{"compound": "La₃Sb₂Se", "space_group": "Immm, No. 71", "method": "r²SCAN+rVV10", "La–Se nearest-neighbor distance [Å]": 3.15, "La–Sb nearest-neighbor distance [Å]": 3.20}
{"compound": "Ba₂IrPdGa₆", "space_group": "R-3m, No. 166", "method": "r2SCAN meta-GGA", "Ir–Ga nearest-neighbor distance [Å]": 2.46, "Pd–Ga nearest-neighbor distance [Å]": 2.55, "Ba–Ga nearest-neighbor distance [Å]": 3.53}